First-principles data

Compound; Symmetry; Case; Functional; Result
MgCuP(100); Pnma, #62; 6.5-Å-thick slab; PBEsol; "nearest-neighbor distance averaged over all atoms 2.395 Å; slab thickness between the outermost nuclei 5.668 Å; shortest interatomic distance d_min 2.276 Å"
Sn2GeSi9; Cm; -; PBEsol; "longitudinal acoustic velocity (polycrystalline average) 6.485 km s⁻¹; polycrystalline transverse sound velocity 3.820 km s⁻¹; Debye temperature Θ_D from the average sound velocity 447.4 K"